{"formula": "ErMnNi4", "sg": "F-43m, #216", "case": "single aluminum impurity atom", "xc": "DFT (r2SCAN)", "remark": "it replaces Mn; with a chemical potential of -0.41 eV for the replaced atom", "heat of solution from its element [eV]": -0.92}
{"formula": "Ca3TeO6", "sg": "P21/c, #14", "case": "point defect Te(Ca), 2a site at (0, 0, 0)", "xc": "r2SCAN with HSE06 band edges", "remark": "further charges may be stable", "zero phonon line (electron capture at charge +4) [eV]": 3.41, "relaxation energy (electron capture at charge +4) [eV]": 1.02, "mean phonon energy (electron capture at charge +4) [meV]": 60, "lower bound on the Huang Rhys factor (electron capture at charge +4)": 17.1, "classical barrier to nonradiative capture (electron capture at charge +4) [eV]": 1.39, "emission peak if radiative (electron capture at charge +4) [eV]": 2.39}